Computed values

r²SCAN on r²SCAN+rVV10 geometries run on a free-standing (111) film of 5 cation layers cut from polar orthorhombic (Pca21) Hf0.5Zr0.5O2, polar axis c, Hf and Zr in alternate planes, with 2 × (OH⁻ added on the positive face and H⁺ added on the negative face) per 45 Å² cell (remark: not checked against measurements; sensitive to the arrangement of H) finished: vacuum level difference between the polar faces (positive minus negative) = 0.05 eV